Calculated properties

formula	system	functional	mean Si-Br bond length [Å]	mean Si-C bond length [Å]	mean Si-Si bond length [Å]	shortest intermolecular H-H contact [Å]	shortest intermolecular Br-H contact [Å]	shortest intermolecular Br-C contact [Å]
solid C8H18Br4Si2 (SMILES CC(C)(C)[Si](Br)(Br)[Si](Br)(Br)C(C)(C)C)	crystal of discrete molecules packed in P-1, 1 f.u. in the primitive cell	rev-vdW-DF2	2.259	1.909	2.371	2.35	3.01	3.65